DFT results

Pd5AgGa (P4/mmm); r²SCAN; real dielectric function ε_1(633 nm): -6.9; ε_2 at 633 nm: 17
zinc chromium oxide (Zn₂Cr₃O₈) (P6₃mc); r2SCAN+U; electron density-of-states effective mass: 7.3 m₀; effective conduction band density of states (300 K): 4.9e+20 per cm³; energy separation to the next conduction band of the same spin: 0.00 eV; energy separation to the opposite-spin conduction band minimum: 2.01 eV; m_h*: 5.1 m₀; m*_DOS,h: 9.3 m₀
thallium silver tin chloride (TlAgSn₂Cl₆) (P1); r2SCAN+rVV10; per-atom electron population of the occupied Tl(6s) states: 2.0; occupied Tl 6s band center relative to the valence band maximum: -3.64 eV; per-atom electron population of the occupied Tl(6p) states: 0.8; per-atom electron population of the occupied Ag(4d) states: 9.9; occupied Ag 4d band center relative to the valence band maximum: -1.78 eV; per-atom electron population of the occupied Sn(5s) states: 1.9
sodium terbium dysprosium sulfide (Na₃Tb₂DyS₆) (C2/m); r²SCAN; electron m* (∥ b): 0.48 m₀; m_e* along a: 0.49 m₀; m_e* (⊥ ab): 0.71 m₀
MoP₂O₈ (P2₁2₁2); r2SCAN+rVV10; elastic stiffness C44: 10.9 GPa; elastic stiffness C55: 9.3 GPa; elastic stiffness C66: 78.5 GPa
LiHfON (P4/mmm); HSE06; computed band-gap energy: 0.8 eV
Th-Rh-Ga compound ThRh₂Ga (P6₃/mmc); r²SCAN; Fermi-level density of states: 0.53 per eV per atom
Mg3MnTe4 (Pmn21); r2SCAN+rVV10 shifted to the HSE06 gap; refractive index n_a at 589 nm: 2.42; n (E ∥ b, λ = 589 nm): 2.41; refractive index along the c axis at 589 nm: 2.44
PuBr3-type AmBr₃; r2SCAN+rVV10; formation energy from the elements: -1.8 eV/atom
Mg6AuGa2 (P-62m); r²SCAN; avg. Bader charge (Mg): 1.47 e; avg. Bader charge (Au): -3.50 e; avg. Bader charge (Ga): -2.66 e
GaSnO₂F (P4mm); r²SCAN; effective mass of conduction electrons within the a–b plane: 0.38 m₀; conduction-band effective mass along c: 1.5 m₀
CaCo₃O(PO₄)₃ (P2₁/m); HSE06; computed band-gap energy: 2.3 eV